With HSE, we obtain for RhLiRb2H6 (P-3m1, no. 164) a lattice parameter a of 5.993 Å, a length of lattice vector c of 4.918 Å, a D_calc of 3.114 g/cm3, an average nearest-neighbor distance of 1.966 Å and a minimum nearest-neighbour distance of 1.668 Å.